GeSi3 (R3m, no. 160), (0001) biaxial strain, ε = +1.5% by r2SCAN+rVV10 -> energy relative to the unstrained cell 6.260 meV/atom, mean in-plane stress, positive in tension 3.196 GPa
WMo3S8 (Imm2, no. 44), [001] axis strained uniaxially by -2% by rev-vdW-DF2 -> energy relative to the unstrained cell 5.079 meV/atom, uniaxial stress, positive in tension -4.472 GPa
TlGaSeTe (P3m1), -3.6% biaxial strain in the (0001) plane, other dimensions held by PBE+D3(BJ) -> energy relative to the unstrained cell 18.08 meV/atom, mean in-plane stress, positive in tension -2.942 GPa
Ge4SSe3 (Pm), +0.5% uniaxial strain along [001] by rev-vdW-DF2 -> energy relative to the unstrained cell 0.057 meV/atom, uniaxial stress, positive in tension 0.247 GPa